First-principles data

| Crystal | Symmetry | Case | Theory | Remark | Result |
|---|---|---|---|---|---|
| hcp Ru(0001) / 4 atomic planes of bcc Ta(110) / CsCl-type NiAl(110) junction | - | bottom-up layer order, 15:12:8 surface meshes in the common cell, largest strain 2.5%, in-plane misorientation of close-packed rows 4° between layers 1 and 2 and 4° between layers 2 and 3 | DFT-PBEsol | the same calculation in r2SCAN missed its lab check; an idealized interface | work of adhesion (between the lower Ru and the Ta) 5.43 J/m²; work of adhesion (between the Ta and the upper NiAl) 3.68 J/m² |
| aqueous conversion of [Fe(C4H5NO4)(H2O)3]⁺ (octahedral, sextet, ligand bound by 1 amine N and 2 carboxyl O) to [Fe(C4H6NO4)(OH)(H2O)2]⁺ (octahedral, sextet, ligand bound by 1 amine N and 2 carboxyl O, protonated at carboxyl O) | - | balanced by liquid water; ligand, in any protonation state: iminodiacetate | ωB97M-V/SMD//B3LYP-D4 with no outer waters | not checked against measurements | standard Gibbs energy change at 25 °C 18.5 kJ/mol |
| rock-salt ZrN | Fm-3m | Si on Zr's site | DFT-r2SCAN | not checked against measurements | relaxation volume -6.4 Å³; slope of the formation energy with tensile biaxial strain in the (001) plane 164 meV/%; slope of the formation energy with tensile strain under uniaxial stress along [100] 68 meV/% |
| bare Mo(110) | - | O atom (in Cl3MoO; bonded to Mo) of the adsorbed product of the step MoOCl4 → MoOCl3* + Cl*, coverage 0.89 per nm² | r²SCAN ΔSCF on r²SCAN+rVV10 geometries | its lab check passed, but had no case like this; the product may have lower forms | core-level O 1s binding energy (from the Fermi level, calibrated to one measured line) 529.51 eV |
| SiO2(101) surface (α-cristobalite) bearing 4.9 OH/nm² as single silanols | - | reaction O-SiH2(NEt2)* + H2O → O-SiH2(OH)* + HNEt2 (co-reactant's ligand exchange; following O-H* + SiH2(NEt2)2 → O-SiH2(NEt2)* + HNEt2; the grafted Si is bonded to one O of the surface), cell cross-section 1.63 nm² parallel to the surface | rev-vdW-DF2//r²SCAN+rVV10 | r2SCAN+rVV10 missed its lab check on barriers; the saddle covers only part of the step | activation barrier (from the adsorbed state) 0.52 eV; transition-state energy (relative to the separated reactants) -0.12 eV; reverse barrier (from the adsorbed products) 0.94 eV; overall barrier (largest rise from any state to a later one, desorption included) 0.86 eV |
| α-aluminum oxide | R-3c, no. 167 | S_i, at the energy minimum of the migration path | DFT-HSE06 | a rival form or path lies close; not checked against measurements | lowest principal value of the elastic dipole (positive if it expands the crystal) (charge -2, Fermi level at the valence band top) 22.3 eV; middle principal value of the elastic dipole (positive if it expands the crystal) (charge -2, Fermi level at the valence band top) 44.3 eV; highest principal value of the elastic dipole (positive if it expands the crystal) (charge -2, Fermi level at the valence band top) 56.4 eV |
| amorphous Cu65O35 (a-Cu65O35) | - | liquid-quenched | DFT-PBEsol | a learned potential made the glass | density of states at the Fermi level 0.57 states/(eV atom) |
| Ru(C2H5)Cp(CO)2 adsorbed on Ru(0001) precovered with 3.8 NH per nm² | - | 1.59 nm² cell | rev-vdW-DF2 | - | net Bader charge on the adsorbate -0.92 e; work function change on adsorption -0.37 eV; highest harmonic wavenumber of the adsorbate 3164 cm-1 |